First-principles data

We ran r²SCAN+rVV10 on Ge2BiNbO6 [R3] and found that its theoretical density is 5.729 g/cm3, its mean distance to the closest neighbouring atom is 2.001 Å, its lattice parameter a is 5.406 Å, its lattice constant c is 18.66 Å and its mean Ge-site bond distance (CN = 3) is 1.962 Å.